formula; symmetry; case; functional; remark; isotropic ²⁷Al HFCC [MHz]; ²⁷Al anisotropic hyperfine constant b (A∥ = a + 2b) [MHz]
wurtzite AlN; P63mc; Ca on Al's site next to S on N's site, charge +1, spin 1/2, about Cs symmetry, nucleus: Al with 4 N at 1.86 to 1.90 Å, 1.9 Å from the atom with the most spin, mean of 2 alike; HSE06; the isotropic part lacks core polarization; -28.0; 0.78
theta-Al2O3; C2/m; vacancy of Al next to interstitial H, charge +1, spin 3/2, on the Al site with 4 O at a mean 1.77 Å, about Cs symmetry, nucleus: Al with 6 O at 1.85 to 2.01 Å, 1.91 Å from the atom with the most spin, mean of 2 alike; HSE06; the isotropic part lacks core polarization; -7.83; 0.41
C; Fd-3m; Al_C-Va_C complex, charge -2, spin 1/2, about C2h symmetry, nucleus: Al with 6 C at 2.00 to 2.02 Å, part of the defect, 2.02 Å from the atom with the most spin; r2SCAN on HSE06 geometries; the isotropic part lacks core polarization; -56.4; 1.19
monoclinic Ga2O3; -; Al_Ga-Mg_Ga complex, charge 0, spin 1/2, on the Ga site with 6 O at a mean 2.00 Å and the Ga site with 6 O at a mean 2.00 Å, about C1 symmetry, nucleus: Al with 6 O at 1.88 to 2.00 Å, part of the defect, 2.0 Å from the atom with the most spin; r2SCAN on HSE06 geometries; the isotropic part lacks core polarization; -15.3; 0.73